DFT results

r²SCAN predicts that MnSrAsO$_6$ in P312, trigonal has a spin wave stiffness of 284 meV Å² and an exchange stiffness of 2.0 pJ/m.
r²SCAN gives ScFeP in Pnma a spin wave stiffness of 739 meV Å² and an exchange stiffness of 14 pJ/m.
r²SCAN gives Ni$_4$Ag$_3$YO$_{12}$ in Im$\bar{3}$, cubic a spin wave stiffness of 449 meV Å² and an exchange stiffness of 3.6 pJ/m.
r²SCAN gives Al$_2$MnV in F$\bar{4}$3m, cubic (remark: may be wrong, to judge by measurements) a spin wave stiffness of 14500 meV Å² and an exchange stiffness of 27 pJ/m.
r²SCAN gives IrScRa$_2$O$_6$ in Fm$\bar{3}$m, cubic a spin wave stiffness of 399 meV Å² and an exchange stiffness of 2.3 pJ/m.
r²SCAN gives Ta2MnSi3 in P63/mmc a spin wave stiffness of 570 meV Å² and an exchange stiffness of 3.0 pJ/m.
r²SCAN predicts that FeSrF$_6$ in R$\bar{3}$m, rhombohedral has a spin wave stiffness of 187 meV Å² and an exchange stiffness of 3.0 pJ/m.
r²SCAN gives NaSrCd2F8 in Pmmm a spin wave stiffness of 338 meV Å² and an exchange stiffness of 0.82 pJ/m.
r²SCAN predicts that VCrMg$_6$O$_8$ in P4/mmm, tetragonal has a spin wave stiffness of 487 meV Å² and an exchange stiffness of 1.3 pJ/m.
r²SCAN gives γ′-Co$_3$Ti a spin wave stiffness of 1150 meV Å² and an exchange stiffness of 28 pJ/m.
r²SCAN predicts that V3Fe4Zn in R-3m has a spin wave stiffness of 842 meV Å² and an exchange stiffness of 16 pJ/m.
r²SCAN gives K3SrAc2O6 in C2/m a spin wave stiffness of 269 meV Å² and an exchange stiffness of 0.46 pJ/m.
r²SCAN gives Ru$_3$MoV$_4$ in Pmmm, orthorhombic a spin wave stiffness of 1610 meV Å² and an exchange stiffness of 8.2 pJ/m.
r²SCAN gives Sr2RuNbO6 in I4/m a spin wave stiffness of 1030 meV Å² and an exchange stiffness of 3.3 pJ/m.
r²SCAN gives Pt$_3$Pd$_5$ in I$\bar{4}$m2, tetragonal a spin wave stiffness of 611 meV Å² and an exchange stiffness of 5.3 pJ/m.
r²SCAN predicts that KBa4F10 in I4/m has a spin wave stiffness of 500 meV Å² and an exchange stiffness of 0.67 pJ/m.
r²SCAN predicts that TlAg2PbF8 in P2/m has a spin wave stiffness of 142 meV Å² and an exchange stiffness of 0.32 pJ/m.
r²SCAN predicts that GdBaO$_3$ in Imma, orthorhombic has a spin wave stiffness of 245 meV Å² and an exchange stiffness of 7.1 pJ/m.
r²SCAN predicts that V4Mn3Ga in Pmmm (remark: may be wrong, to judge by measurements) has a spin wave stiffness of 12700 meV Å² and an exchange stiffness of 49 pJ/m.
r²SCAN gives Cr$_2$GaO$_6$ in P4$_2$/mnm, tetragonal a spin wave stiffness of 511 meV Å² and an exchange stiffness of 7.1 pJ/m.
r²SCAN gives RuZnBa$_2$O$_6$ in Fm$\bar{3}$m, cubic a spin wave stiffness of 151 meV Å² and an exchange stiffness of 0.92 pJ/m.
r²SCAN gives IrNi$_4$Sc in F$\bar{4}$3m, cubic a spin wave stiffness of 729 meV Å² and an exchange stiffness of 9.2 pJ/m.
r²SCAN gives Ba4Ir2O9 in P-3m1 a spin wave stiffness of 170 meV Å² and an exchange stiffness of 1.1 pJ/m.
r²SCAN gives Al$_2$Ir$_2$NiCrV$_2$ in P$\bar{4}$m2, tetragonal a spin wave stiffness of 2620 meV Å² and an exchange stiffness of 11 pJ/m.
r²SCAN gives CuPd$_4$ in I4/mmm, tetragonal a spin wave stiffness of 525 meV Å² and an exchange stiffness of 3.2 pJ/m.
r²SCAN predicts that Cu$_2$KCs$_2$Cl$_6$ in C2/m, monoclinic has a spin wave stiffness of 66 meV Å² and an exchange stiffness of 0.08 pJ/m.
r²SCAN predicts that ReAgBr$_6$ in R$\bar{3}$, rhombohedral has a spin wave stiffness of 645 meV Å² and an exchange stiffness of 2.4 pJ/m.
r²SCAN predicts that VMn$_2$Ge in Fm$\bar{3}$m, cubic has a spin wave stiffness of 854 meV Å² and an exchange stiffness of 30 pJ/m.
r²SCAN gives Ag2P3O9 in P63/mcm a spin wave stiffness of 457 meV Å² and an exchange stiffness of 0.99 pJ/m.
r²SCAN predicts that SrCaFeSnO6 in F-43m has a spin wave stiffness of 264 meV Å² and an exchange stiffness of 3.5 pJ/m.
r²SCAN gives NiSr$_2$O$_4$ in Fd$\bar{3}$m, cubic a spin wave stiffness of 45 meV Å² and an exchange stiffness of 0.67 pJ/m.
r²SCAN gives ZrLaBa$_2$O$_6$ in C2/m, monoclinic a spin wave stiffness of 1700 meV Å² and an exchange stiffness of 4.0 pJ/m.